{"formula": "Ca2GdRuO6", "sg": "P21/c", "xc": "r2SCAN", "shear modulus [GPa]": 70, "Young's modulus [GPa]": 181}
{"formula": "GeSiTe3", "sg": "P-31m", "xc": "r²SCAN+rVV10", "shear modulus [GPa]": 13, "Young's modulus [GPa]": 35}
{"formula": "Zr2TcIn", "sg": "Fm-3m", "xc": "r2SCAN", "shear modulus [GPa]": 39, "Young's modulus [GPa]": 106}
{"formula": "K2HgSnSe4", "sg": "I-42m", "xc": "r²SCAN+rVV10", "shear modulus [GPa]": 15, "Young's modulus [GPa]": 38}
{"formula": "Sc2TiO5", "sg": "Cmc21", "xc": "r2SCAN", "shear modulus [GPa]": 71, "Young's modulus [GPa]": 188}
{"formula": "TaMo3Ga2C2", "sg": "P3m1", "xc": "r2SCAN", "shear modulus [GPa]": 101.4, "Young's modulus [GPa]": 261}
{"formula": "HgIn4Te3", "sg": "C2/m", "xc": "r2SCAN", "shear modulus [GPa]": 10, "Young's modulus [GPa]": 26}
{"formula": "Ac2O3", "sg": "P-3m1", "xc": "r2SCAN", "shear modulus [GPa]": 40, "Young's modulus [GPa]": 107}
{"formula": "Ag2MgSiSe3S", "sg": "Pc", "xc": "r2SCAN", "shear modulus [GPa]": 15, "Young's modulus [GPa]": 41}
{"formula": "Cd3Mn2Te5", "sg": "I-4m2", "xc": "r2SCAN", "shear modulus [GPa]": 13, "Young's modulus [GPa]": 36}
{"formula": "La2TiO5", "sg": "Pnma", "xc": "r²SCAN+U+rVV10", "shear modulus [GPa]": 53, "Young's modulus [GPa]": 140}
{"formula": "LiHfSe2", "sg": "P-3m1", "xc": "r²SCAN+rVV10", "shear modulus [GPa]": 42, "Young's modulus [GPa]": 103}
{"formula": "pyrochlore Nd2Pt2O7", "xc": "r2SCAN", "shear modulus [GPa]": 89, "Young's modulus [GPa]": 233}
{"formula": "LaPt2B2C", "sg": "I4/mmm", "xc": "r2SCAN", "shear modulus [GPa]": 81, "Young's modulus [GPa]": 213}
{"formula": "AuTaO4", "sg": "P-1", "xc": "r²SCAN+U", "shear modulus [GPa]": 49, "Young's modulus [GPa]": 129}
{"formula": "Ca4GaSi3", "sg": "Pmm2", "xc": "r²SCAN+rVV10", "shear modulus [GPa]": 42, "Young's modulus [GPa]": 100}
{"formula": "LiSrTa2O6F", "sg": "Imma", "xc": "r2SCAN", "shear modulus [GPa]": 97, "Young's modulus [GPa]": 239}
{"formula": "PtSiSb", "sg": "Pbca", "xc": "r²SCAN+rVV10", "shear modulus [GPa]": 88, "Young's modulus [GPa]": 218}
{"formula": "SrCaPd", "sg": "P21/c", "xc": "r2SCAN", "shear modulus [GPa]": 13, "Young's modulus [GPa]": 35}
{"formula": "CaCuCd2", "sg": "Cmcm", "xc": "r2SCAN", "shear modulus [GPa]": 25, "Young's modulus [GPa]": 66}
{"formula": "Sc5MgAl4", "sg": "P4/mmm", "xc": "r2SCAN", "shear modulus [GPa]": 44, "Young's modulus [GPa]": 110}
{"formula": "SrSmAl3O7", "sg": "Cmm2", "xc": "r2SCAN", "shear modulus [GPa]": 60, "Young's modulus [GPa]": 155}
{"formula": "Nb4Cr2Si5", "sg": "Ibam", "xc": "r2SCAN", "shear modulus [GPa]": 118, "Young's modulus [GPa]": 288}
{"formula": "AgCuHgGeSe4", "sg": "I-4", "xc": "r²SCAN+rVV10", "shear modulus [GPa]": 17, "Young's modulus [GPa]": 47}
{"formula": "Pd3Pb2Te2", "sg": "Pmmn", "xc": "r²SCAN+rVV10", "shear modulus [GPa]": 21, "Young's modulus [GPa]": 55}
{"formula": "Li2YSi2", "sg": "I4/mmm", "xc": "r²SCAN+rVV10", "shear modulus [GPa]": 46, "Young's modulus [GPa]": 109}
{"formula": "Ga4TeSe3", "sg": "Cm", "xc": "r²SCAN+rVV10", "shear modulus [GPa]": 18, "Young's modulus [GPa]": 46}
{"formula": "HfTi4N4", "sg": "I4/m", "xc": "r2SCAN", "shear modulus [GPa]": 140, "Young's modulus [GPa]": 352}
{"formula": "SrMnPF", "sg": "P4/nmm", "xc": "r2SCAN", "shear modulus [GPa]": 40, "Young's modulus [GPa]": 99}
{"formula": "Co2ZrO6", "sg": "P-31m", "xc": "r2SCAN", "shear modulus [GPa]": 107, "Young's modulus [GPa]": 278}
{"formula": "1T-TiSe2", "xc": "r²SCAN+rVV10", "shear modulus [GPa]": 25, "Young's modulus [GPa]": 61}
{"formula": "RbLiMoO4", "sg": "Cc", "xc": "r²SCAN+rVV10", "shear modulus [GPa]": 14, "Young's modulus [GPa]": 36}